Computed values

The reaction MoH(C5H5)2* + H2 → MoH2(C5H5)2* + H* (with that H on an atom that held the fragment) on amorphous SiO2 with 4.1 OH per nm², carrying the product of O-H* + MoCp2H2 → O-MoH(C5H5)2* + H2 (1.45 nm² surface unit cell, gas-phase pressure of 10 Pa) was studied in transition-state theory on ωB97M-V//r2SCAN+rVV10 (remark: not checked against measurements; an approximate top, which may be no true saddle; one patch of a glass that a learned potential made; the precursor's own reaction is doubtful; the slab has a lower form), where its Arrhenius activation energy for reaction from the adsorbed state (250 °C) equals 1.26 eV, its log k (base 10, k in s⁻¹) for the surface reaction from the adsorbed state at 250 °C equals -0.5 and its lg(r_f / s⁻¹) per site, reverse reaction excluded, T = 250 °C equals -8.0.

The reaction NH2* + BuSH → SBu* + NH3 (BuSH = butanethiol) on a-Si3N4 with 4.3 NH2/nm² and 4.3 NH/nm² (1.16 nm² surface unit cell, gas-phase pressure of 10 Pa) was studied in transition-state theory on r2SCAN+rVV10 (remark: this method missed its lab check on sticking probabilities; its edge-sharing tetrahedra may be unusually reactive; one patch of a glass that a learned potential made; the slab has a lower form), where its Arrhenius activation energy for reaction from the adsorbed state (250 °C) equals 1.11 eV, its base-10 logarithm of the Arrhenius A factor for reaction from the adsorbed precursor state in s⁻¹ at 250 °C equals 11.6, its log k (base 10, k in s⁻¹) for the surface reaction from the adsorbed state at 250 °C equals 0.9, its log10 of the back-reaction rate constant in s⁻¹ at 250 °C equals 1.2 and its log10 of the reaction probability per surface collision at 250 °C equals -10.1.